Computed values

* a-InGaZnO$_4$, O atom (bonded to 3 In and 1 Ga; 3.81 Å from the defect) at an O vacancy holding one H (charge -1; as H on metal; the missing O was bonded to 1 In and 3 Zn; nearest metals In at 1.4 Å, Zn at 2.2 Å, Zn at 2.4 Å, Zn at 3.0 Å and In at 3.2 Å): r2SCAN meta-GGA (remark: not checked against measurements; a learned potential made the glass; metals trap two of the electrons, and in HSE06 such forms are almost never as stable as charge +1; includes a lasting rearrangement of the glass; without the cell's charged background, about 0.2 eV higher per unit of positive charge; with the core hole its sign may differ) initial-state O 1s binding-energy shift (relative to its element's mean in the defect-free film) -0.05 eV, initial-state O 1s binding-energy shift (relative to the same atom without the defect) -0.04 eV